DFT results

MgCdZnSe2S in P1 / r2SCAN meta-GGA / harmonic mean of the directional hole effective masses: 0.412 m_0 / highest Γ-point phonon frequency of the simulation cell: 340.5 cm^-1 / mixing enthalpy with respect to Cm MgCdZnSe3 and Cm MgCdZnS3: 0.202 meV per atom